Calculated properties

When the gas-phase formation of SiHCl₂I and AlHI₂ from SiH₂Cl₂ and AlI₃ via ligand exchange is calculated with CCSD(T)//ωB97X-D3(BJ) (remark: not checked against measurements), the enthalpy change from reactants to products at 298 K is 67.6 kJ/mol. When the gas-phase reaction N2H4 → NHNH + H2 is calculated with optB88-vdW//PBE0-D3(BJ) (remark: not checked against measurements), the molar enthalpy of reaction at 298 K is 92.4 kJ/mol. When the gas-phase reaction AlClF2 → AlClF + F is calculated with r²SCAN+rVV10//PBE0-D3(BJ) (remark: not checked against measurements), the molar enthalpy of reaction at 298 K is 634.0 kJ/mol. When the gas-phase reaction LaCp3 + HF → LaCp2F + CpH is calculated with ωB97M-V//PBE0-D3(BJ) (remark: not checked against measurements), the reaction enthalpy change, ΔH_rxn (298 K) is -7.7 kJ/mol, the ΔG_rxn at 298 K and 1 bar is -29 kJ/mol, the ΔG_rxn at 500 K and 1 bar is -43 kJ/mol and the ΔG_rxn at 700 K and 1 bar is -56 kJ/mol. We ran PBE0-D3(BJ) on the gas-phase reaction Ga(hfac)3 + H2O → Ga(OH)(hfac)2 + Hhfac (hfac: hexafluoroacetylacetonato) (remark: not checked against measurements) and found that its reaction enthalpy change, ΔH_rxn (298 K) is 75.9 kJ/mol and its molar reaction entropy Δ_rS_m at 298 K and 1 bar is 72 J/(mol K). When the gas-phase reaction Al(CH3CH(CH2)CH3)2Br → Al(CH3CH(CH2)CH3)Br + CH3CH(CH2)CH3 is calculated with CCSD(T)//PBE0-D3(BJ) (remark: not checked against measurements), the molar enthalpy of reaction at 298 K is 328.4 kJ/mol. We ran r²SCAN-D4//PBE0-D3(BJ) on the gas-phase reaction InH2(NEtMe) → InH + HNEtMe (remark: not checked against measurements) and found that its reaction enthalpy change, ΔH_rxn (298 K) is 33.6 kJ/mol. When the gas-phase reaction ZnBr2 + H2S → ZnBr(SH) + HBr is calculated with ωB97M(2)//PBE0-D3(BJ) (remark: not checked against measurements), the reaction enthalpy change, ΔH_rxn (298 K) is 49.2 kJ/mol. When the gas-phase reaction of RuCl₂(CO)₂ with HCl giving the oxidative-addition product RuHCl₃(CO)₂ is calculated with PW6B95-D3(BJ)//ωB97X-D3(BJ) (remark: the same calculation in ωB97M-V missed its lab check on transition metals' reaction enthalpies), the enthalpy change from reactants to products at 298 K is 67.3 kJ/mol. We ran PBE0-D3(BJ)//ωB97X-D3(BJ) on the gas-phase abstraction NbH3Cp2 + H → NbH2Cp2 + H2 (remark: the same calculation in ωB97M-V missed its lab check on transition metals' reaction enthalpies) and found that its enthalpy change from reactants to products at 298 K is -168.4 kJ/mol. When the gas-phase reaction CH2CHNH2 → CH2CNH + H2 is calculated with ωB97M(2)//PBE0-D3(BJ) (remark: not checked against measurements), the molar enthalpy of reaction at 298 K is 132.9 kJ/mol. When the gas-phase abstraction Rh(acac)3 + H → Rh(CH3C(O)CHC(CH2)O)(acac)2 + H2 (acac: acetylacetonate) is calculated with r²SCAN-D4//ωB97X-D3(BJ) (remark: the same calculation in ωB97M-V missed its lab check on transition metals' reaction enthalpies), the enthalpy change from reactants to products at 298 K is -57.6 kJ/mol. We ran ωB97M(2)//PBE0-D3(BJ) on the gas-phase reaction NiBr2 + NH3 → NiBr(NH2) + HBr (remark: not checked against measurements) and found that its reaction enthalpy change, ΔH_rxn (298 K) is 93.8 kJ/mol. When the gas-phase reaction Hf(CH3O)3Cp + cyclo[OSiH2OSiH2OSiH2] → Hf(OSiH2OSiH2OSiH2OCH3)(CH3O)2Cp (second reactant: a molecular model of a siloxane ring of three Si; surface modeled: silica) is calculated with PW6B95-D3(BJ)//ωB97X-D3(BJ) (remark: not checked against measurements; the new group bends back onto the metal, which a surface may not allow; a species has a lower, rearranged form; the bond is only partly broken in the product), the enthalpy change from reactants to products at 298 K is -56.8 kJ/mol. We ran optB88-vdW//PBE0-D3(BJ) on the gas-phase reaction AlH(N(CH3)2)2 → AlH2(N(CH3)2) + CH3NCH2 (remark: the same calculation in ωB97M-V missed its lab check) and found that its molar enthalpy of reaction at 298 K is 156.8 kJ/mol. When the gas-phase ligand exchange Ni(CH2CHCH2)Cp + AlI3 → NiCpI + Al(CH2CHCH2)I2 is calculated with ωB97M-V//ωB97X-D3(BJ) (remark: not checked against measurements), the enthalpy change from reactants to products at 298 K is 28.2 kJ/mol, the Gibbs free energy of reaction at 100 °C and 1 bar is 15.5 kJ/mol, the Gibbs free energy of reaction at 200 °C and 1 bar is 12.5 kJ/mol, the Gibbs free energy of reaction at 300 °C and 1 bar is 9.6 kJ/mol and the Gibbs free energy of reaction at 400 °C and 1 bar is 6.7 kJ/mol.